Calculated properties

* YTa2Si2C (P4/mmm, #123): DFT-r2SCAN mass density 8.560 g cm⁻³, average nearest-neighbor distance 2.305 Å, unit cell dimension a 4.267 Å, length of lattice vector c 5.530 Å, mean distance d_avg of the 2 nearest atoms from the Ta site 2.133 Å